With harmonic transition-state theory on r2SCAN+rVV10//rev-vdW-DF2, we obtain for conversion of surface-bound cyclo[CH2CHCHCH2CHCHCHCH] to cyclo[CH2CHCHCHCHCHCHCH] by O adatoms, with OH* as co-product, on Rh(100) (remark: the same calculation in rev-vdW-DF2 missed its lab check on barriers) a log10 of the forward reaction rate per site in s⁻¹ at unit coverages and 200 °C of 0.9, a log10 of the forward reaction rate per site in s⁻¹ at unit coverages and 300 °C of 2.9, a log10 of the forward reaction rate per site in s⁻¹ at unit coverages and 400 °C of 4.3 and a log10(k_rev/s⁻¹) at 300 °C, per site at unit coverages of -1.4.